When VCo7 (space group Fm-3m) is calculated with r²SCAN (remark: metallic, and in good metals electrons carry most of the heat), the B/G is 1.72, the longitudinal elastic wave velocity (vl) is 6.04 km s⁻¹, the transverse sound velocity is 3.45 km s⁻¹, the mean acoustic wave velocity is 3.84 km s⁻¹, the Debye temperature (ΘD) is 514 K and the minimum lattice thermal conductivity κ_min is 1.5 W/m-K.

We ran r²SCAN on NdNi9Si2 (space group I41/amd) (remark: metallic, and in good metals electrons carry most of the heat) and found that its B/G is 2.19, its longitudinal elastic wave velocity (vl) is 6.01 km s⁻¹, its transverse sound velocity is 3.20 km s⁻¹, its mean acoustic wave velocity is 3.58 km s⁻¹, its Debye temperature (ΘD) is 463 K and its minimum lattice thermal conductivity κ_min is 1.3 W/m-K.